Simulation summary

Rb2CaSe2 (Ibam)
functional: hybrid DFT (HSE06)
theoretical minimum direct band gap: 3.48 eV
theoretical E$_{g}$ (with SOC): 3.08 eV

ULiNa$_{2}$Br$_{6}$ (P2$_{1}$/c, No. 14)
functional: r2SCAN+U
theoretical minimum direct band gap: 2.58 eV
theoretical E$_{g}$ (with SOC): 2.37 eV

C$_{10}$H$_{9}$N$_{3}$O$_{2}$S (P$\bar{1}$, No. 2)
functional: hybrid DFT (HSE06)
theoretical minimum direct band gap: 3.97 eV
theoretical E$_{g}$ (with SOC): 3.88 eV

MnNiSe$_{2}$ (P4/mmm, No. 123)
functional: hybrid DFT (HSE06)
theoretical minimum direct band gap: 1.47 eV

KH$_{3}$Se$_{2}$O$_{8}$ (P2$_{1}$/c, No. 14)
functional: DFT (r2SCAN)
theoretical minimum direct band gap: 4.51 eV

rhombohedral CsNaCl2O8 (R-3m)
functional: hybrid DFT (HSE06)
theoretical minimum direct band gap: 7.83 eV
theoretical E$_{g}$ (with SOC): 7.83 eV

GaMgYS$_{4}$ (Imma, No. 74)
functional: hybrid DFT (HSE06)
theoretical minimum direct band gap: 1.39 eV
theoretical E$_{g}$ (with SOC): 1.37 eV

YNaK$_{2}$Br$_{6}$ (P2$_{1}$/c, No. 14)
functional: hybrid DFT (HSE06)
theoretical minimum direct band gap: 5.77 eV
theoretical E$_{g}$ (with SOC): 5.59 eV
theoretical spin-orbit-corrected direct band-gap energy: 5.60 eV

ZnCuKS$_{2}$ (Cmme, No. 67)
functional: hybrid DFT (HSE06)
theoretical minimum direct band gap: 3.36 eV
theoretical E$_{g}$ (with SOC): 3.32 eV

UHgTlBr$_{6}$ (P$\bar{3}$1c, No. 163)
functional: hybrid DFT (HSE06)
theoretical minimum direct band gap: 1.31 eV

Ga$_{2}$Ag$_{2}$TeSe$_{3}$ (C2, No. 5)
functional: hybrid DFT (HSE06)
theoretical minimum direct band gap: 1.37 eV
theoretical E$_{g}$ (with SOC): 1.27 eV
theoretical spin-orbit-corrected direct band-gap energy: 1.27 eV

KScGeCl6 (P-31c)
functional: hybrid DFT (HSE06)
theoretical minimum direct band gap: 4.39 eV
theoretical E$_{g}$ (with SOC): 4.39 eV

MoInMgF$_{6}$ (P$\bar{3}$1c, No. 163)
functional: hybrid DFT (HSE06)
theoretical minimum direct band gap: 4.13 eV

CaAl$_{3}$B$_{4}$O$_{12}$ (R32, No. 155)
functional: hybrid DFT (HSE06)
theoretical minimum direct band gap: 0.31 eV

Cd5Te4S (R3m)
functional: hybrid DFT (HSE06)
theoretical minimum direct band gap: 1.13 eV
theoretical E$_{g}$ (with SOC): 0.83 eV
theoretical spin-orbit-corrected direct band-gap energy: 0.83 eV

SnBa$_{3}$As$_{4}$ (Pnma, No. 62)
functional: r2SCAN+rVV10
theoretical minimum direct band gap: 0.94 eV
theoretical E$_{g}$ (with SOC): 0.78 eV

CrAg$_{5}$Br$_{8}$ (Cmmm, No. 65)
functional: hybrid DFT (HSE06)
theoretical minimum direct band gap: 1.74 eV

KFe2VCl8 (P-1)
functional: r2SCAN+U+rVV10
theoretical minimum direct band gap: 1.06 eV

InTaO$_{4}$ (indium tantalate) (Pnc2, No. 30)
functional: hybrid DFT (HSE06)
theoretical minimum direct band gap: 5.18 eV
theoretical E$_{g}$ (with SOC): 5.08 eV
theoretical spin-orbit-corrected direct band-gap energy: 5.17 eV

Zr$_{6}$Ba$_{2}$BBr$_{17}$ (I4/m, No. 87)
functional: hybrid DFT (HSE06)
theoretical minimum direct band gap: 1.60 eV
theoretical E$_{g}$ (with SOC): 1.56 eV

Ba$_{3}$SiSe$_{5}$ (Pnma, No. 62)
functional: hybrid DFT (HSE06)
theoretical minimum direct band gap: 3.17 eV
theoretical E$_{g}$ (with SOC): 3.01 eV
expt.: band gap 2.58 eV (orthorhombic)

Al$_{2}$BePo$_{4}$ (I$\bar{4}$, No. 82)
functional: hybrid DFT (HSE06)
theoretical minimum direct band gap: 1.61 eV
theoretical E$_{g}$ (with SOC): 0.75 eV
theoretical spin-orbit-corrected direct band-gap energy: 0.75 eV

TcTl$_{3}$F$_{7}$ (Cm, No. 8)
functional: hybrid DFT (HSE06)
theoretical minimum direct band gap: 3.90 eV

SrYAgSe2S (Cmcm)
functional: DFT (r2SCAN)
theoretical minimum direct band gap: 2.18 eV

Y$_{2}$GeBr$_{2}$ (P$\bar{3}$m1, No. 164)
functional: hybrid DFT (HSE06)
theoretical minimum direct band gap: 0.97 eV
theoretical E$_{g}$ (with SOC): 0.43 eV

KNa$_{2}$O$_{2}$H (I4mm, No. 107)
functional: hybrid DFT (HSE06)
theoretical minimum direct band gap: 3.89 eV
theoretical E$_{g}$ (with SOC): 3.84 eV

Fe$_{3}$La$_{2}$CaO$_{9}$ (Pnma, No. 62)
functional: hybrid DFT (HSE06)
theoretical minimum direct band gap: 0.87 eV

AlLuCO (P6$_{3}$mc, No. 186)
functional: hybrid DFT (HSE06)
theoretical minimum direct band gap: 3.37 eV
theoretical E$_{g}$ (with SOC): 2.28 eV

MoSnNaF$_{6}$ (P$\bar{3}$1c, No. 163)
functional: hybrid DFT (HSE06)
theoretical minimum direct band gap: 3.88 eV

Hf$_{2}$CuLaN$_{4}$ (Cmcm, No. 63)
functional: hybrid DFT (HSE06)
theoretical minimum direct band gap: 1.07 eV
theoretical E$_{g}$ (with SOC): 1.01 eV
theoretical spin-orbit-corrected direct band-gap energy: 1.07 eV

MgSr$_{2}$P$_{2}$ (Cmc2$_{1}$, No. 36)
functional: hybrid DFT (HSE06)
theoretical minimum direct band gap: 2.22 eV
theoretical E$_{g}$ (with SOC): 1.96 eV

CeNa$_{2}$Br$_{6}$ (R$\bar{3}$, No. 148)
functional: hybrid DFT (HSE06)
theoretical minimum direct band gap: 2.72 eV
theoretical E$_{g}$ (with SOC): 2.46 eV
theoretical spin-orbit-corrected direct band-gap energy: 2.55 eV